DFT results

Calculations on gaseous ZrI (name: zirconium monoiodide) with ωB97X-D3(BJ) (remark: a ground state's spin is unsure) yield a Hirshfeld charge on the Zr atom of 0.23 e, a Hirshfeld charge on the I atom of -0.23 e, a Hirshfeld spin population on the Zr atom of 2.91 and a Hirshfeld spin population on the I atom of 0.09.
With ωB97X-D3(BJ), we obtain for gaseous ZrI3⁺ (singlet, cation of: zirconium triiodide) a Hirshfeld charge on the Zr atom of 0.71 e and a Hirshfeld charge on each I atom of 0.10 e.
Calculations on gaseous ZrF4(NHMe2)⁻ (doublet, anion of: (dimethylamine)tetrafluorozirconium) with ωB97X-D3(BJ) (remark: the ion is at best metastable) yield a Hirshfeld charge on the Zr atom of 0.42 e, a least positive Hirshfeld charge on one F atom of -0.38 e, a most positive Hirshfeld charge on one F atom of -0.36 e, a Hirshfeld charge on the dimethylamine ligand of 0.05 e, a Hirshfeld spin population on the Zr atom of 0.82 and a lowest Hirshfeld spin population on one F atom of 0.01.
With ωB97X-D3(BJ), we obtain for gaseous ZrS2⁺ (doublet, cation of: zirconium disulfide) a Hirshfeld charge on the Zr atom of 1.08 e, a Hirshfeld charge on each S atom of -0.04 e, a Hirshfeld spin population on the Zr atom of -0.10 and a Hirshfeld spin population on each S atom of 0.55.
Calculations on gaseous ZrF4(NCMe)⁺ (doublet, rearranged, cation of: (acetonitrile)tetrafluorozirconium) with ωB97X-D3(BJ) yield a Hirshfeld charge on the Zr atom of 1.18 e, a least positive Hirshfeld charge on one F atom of -0.21 e, a most positive Hirshfeld charge on one F atom of 0.04 e, a Hirshfeld spin population on the Zr atom of 0.05, a lowest Hirshfeld spin population on one F atom of 0.01 and a highest Hirshfeld spin population on one F atom of 0.04.
With ωB97X-D3(BJ), we obtain for gaseous ZrCp(NMe2)2⁻ (singlet, anion of: (cyclopentadienyl)bis(dimethylamido)zirconium) (remark: a ground state's spin is unsure; more diffuse functions might bind the anion more; the ion is at best metastable) a Hirshfeld charge on the Zr atom of 0.24 e, a Hirshfeld charge on the cyclopentadienyl ligand of -0.51 e, a least positive Hirshfeld charge on one dimethylamido ligand of -0.39 e and a most positive Hirshfeld charge on one dimethylamido ligand of -0.35 e.
With ωB97X-D3(BJ), we obtain for gaseous ZrF4(py)⁺ (doublet, in loosely held pieces, cation of: tetrafluoro(pyridine)zirconium) a Hirshfeld charge on the Zr atom of 1.08 e, a least positive Hirshfeld charge on one F atom of -0.27 e, a most positive Hirshfeld charge on one F atom of -0.24 e, a Hirshfeld spin population on the Zr atom of 0.01 and a Hirshfeld spin population on each F atom of 0.00.
With ωB97X-D3(BJ), we obtain for gaseous ZrF2(OH)2 (name: difluorodihydroxozirconium) a Hirshfeld charge on the Zr atom of 0.96 e, a Hirshfeld charge on each F atom of -0.29 e and a Hirshfeld charge on each hydroxo ligand of -0.19 e.
With ωB97X-D3(BJ), we obtain for gaseous ZrCl(OH)2⁺ (singlet, cation of: chlorodihydroxozirconium) a Hirshfeld charge on the Zr atom of 1.23 e, a Hirshfeld charge on the Cl atom of -0.08 e and a Hirshfeld charge on each hydroxo ligand of -0.07 e.
Calculations on gaseous ZrMe(OMe)⁺ (doublet, cation of: methoxo(methyl)zirconium) with ωB97X-D3(BJ) yield a Hirshfeld charge on the Zr atom of 1.08 e, a Hirshfeld charge on the methyl ligand of -0.07 e, a Hirshfeld charge on the methoxo ligand of -0.01 e, a Hirshfeld spin population on the Zr atom of 0.97, a Hirshfeld spin population on the methyl ligand of 0.02 and a Hirshfeld spin population on the methoxo ligand of 0.01.
With ωB97X-D3(BJ), we obtain for gaseous ZrCl2Br⁺ (singlet, cation of: bromodichlorozirconium) a Hirshfeld charge on the Zr atom of 1.00 e, a Hirshfeld charge on each Cl atom of -0.02 e and a Hirshfeld charge on the Br atom of 0.04 e.
With ωB97X-D3(BJ), we obtain for gaseous ZrCp2⁺ (doublet, cation of: bis(cyclopentadienyl)zirconium) a Hirshfeld charge on the Zr atom of 0.66 e, a Hirshfeld charge on each cyclopentadienyl ligand of 0.17 e, a Hirshfeld spin population on the Zr atom of 0.80 and a Hirshfeld spin population on each cyclopentadienyl ligand of 0.10.
Calculations on gaseous ZrCl(OH)3⁻ (doublet, anion of: chlorotrihydroxozirconium) with ωB97X-D3(BJ) (remark: the ion is at best metastable) yield a Hirshfeld charge on the Zr atom of 0.41 e, a Hirshfeld charge on the Cl atom of -0.45 e, a least positive Hirshfeld charge on one hydroxo ligand of -0.34 e, a most positive Hirshfeld charge on one hydroxo ligand of -0.30 e, a Hirshfeld spin population on the Zr atom of 0.89 and a Hirshfeld spin population on the Cl atom of 0.04.
Calculations on gaseous Zr(SiH3)4 (name: tetrakis(silyl)zirconium) with ωB97X-D3(BJ) yield a Hirshfeld charge on the Zr atom of 0.48 e and a Hirshfeld charge on each silyl ligand of -0.12 e.
With ωB97X-D3(BJ), we obtain for gaseous ZrClBr2⁻ (triplet, anion of: dibromochlorozirconium) (remark: a ground state's spin is unsure) a Hirshfeld charge on the Zr atom of 0.11 e, a Hirshfeld charge on the Cl atom of -0.34 e, a Hirshfeld charge on each Br atom of -0.38 e, a Hirshfeld spin population on the Zr atom of 1.81, a Hirshfeld spin population on the Cl atom of 0.03 and a Hirshfeld spin population on each Br atom of 0.08.
Calculations on gaseous ZrCl2(OiPr)⁻ (singlet, anion of: dichloro(isopropoxo)zirconium) with ωB97X-D3(BJ) yield a Hirshfeld charge on the Zr atom of 0.02 e, a Hirshfeld charge on each Cl atom of -0.36 e and a Hirshfeld charge on the isopropoxo ligand of -0.31 e.